DFT results

With PBE+D3(BJ), we obtain for a two-dimensional crystal of VTe2 (bilayer, parallel stacking, Te over V) a unit-cell edge length a of 3.510 Å, an average nearest-neighbor distance ⟨dNN⟩ of 2.679 Å, a thickness excluding van der Waals radii of 10.23 Å and a distance between the centres of the two layers of 6.715 Å.

Calculations on a two-dimensional crystal of ZrTe2 (bilayer, parallel stacking, Te over Zr) with PBE+D3(BJ) yield a unit-cell edge length a of 3.881 Å, an average nearest-neighbor distance ⟨dNN⟩ of 2.894 Å, a thickness excluding van der Waals radii of 10.56 Å and a distance between the centres of the two layers of 6.887 Å.

With MS2, we obtain for a sheet of TiSe2 (two layers, turned 180°, Se over Ti) an average DOS within approximately ±0.2 eV of the Fermi level of 0.247 states/eV per atom.

With PBE, we obtain for Sc2TaNbRu2Fe2 in Pma2 (2:2 superlattice) (remark: doubtful) a largest atomic spin magnetic moment of 0.338 Bohr magnetons.

Calculations on LiSbSe2 in Pmmn with r2SCAN (remark: doubtful) yield a hole effective mass mh* harmonically averaged over directions of 0.251 m₀.

With PBEsol, we obtain for In2Al2AsP2Sb in Pm a volume per atom of 25.5 Å3/atom.

Calculations on a two-dimensional crystal of MoTe2 with LDA (VWN) yield a computed Eg (direct) of 1.129 eV.

With PBE, we obtain for BaSrCl4 in P4/mmm (1:1 superlattice) a density ρ of 3.248 g cm⁻³, an average nearest-neighbor distance ⟨dNN⟩ of 3.094 Å, a unit-cell edge length a of 5.089 Å, a lattice constant c of 7.240 Å, an avg. distance from Sr to its 8 NNs of 3.079 Å and an avg. distance from Ba to its 8 NNs of 3.167 Å.

With BLYP, we obtain for ZnAlPS in R3m a ΔEf of -0.91 eV per atom.

With LDA, we obtain for MgCdSi2P4 in I-4 an electron band mass of 0.41 m₀.

Calculations on MgCdZn2O4 in P3m1 (1:1 superlattice) with PW91 yield a hole effective mass mh* harmonically averaged over directions of 0.571 m₀.

With LDA, we obtain for a two-dimensional crystal of B2CTe (parallel-stacked bilayer, B on top of B) (remark: doubtful) a work function of 3.33 eV.

Calculations on RhPt in P4/nmm (2:2 superlattice) with PBE yield a volume per atom of 14.8 Å3/atom.

Calculations on TiNbCo2Pt2Al2 in Pmmm (2:2 superlattice) with PBEsol yield a volume per atom of 13.8 Å3/atom.

With revPBE, we obtain for TaVC in P3m1 an average DOS within approximately ±0.4 eV of the Fermi level of 0.498 states/eV per atom.

With PBEsol, we obtain for NiAgCu2 in P4/mmm a density ρ of 9.832 g cm⁻³, an average nearest-neighbor distance ⟨dNN⟩ of 2.584 Å, a unit-cell edge length a of 3.717 Å, a lattice constant c of 3.590 Å and an avg. distance from Ni to its 14 NNs of 2.740 Å.